Calculated properties

CH3* on Mo(321) was studied in detailed balance with unit sticking on rev-vdW-DF2 (remark: this method missed its lab check on binding energies), where its log10(k_d/s⁻¹) for desorption at 200 °C equals -13.0, its log10(k_d/s⁻¹) for desorption at 300 °C equals -7.9 and its log10(k_d/s⁻¹) for desorption at 400 °C equals -4.4.